{"compound": "Ba2Pt4SnGe3", "space_group": "P-4m2, tetragonal", "method": "r2SCAN meta-GGA", "ωp [eV]": 4.34, "vF,rms [×10⁵ m/s]": 5.81, "interconnect figure of merit ρλ [×10⁻¹⁶ Ω m²]": 15.9, "smallest intraband plasma frequency [eV]": 2.91, "largest principal value of ωp [eV]": 4.90, "ρ0λ along the best axis [×10⁻¹⁶ Ω m²]": 12.2}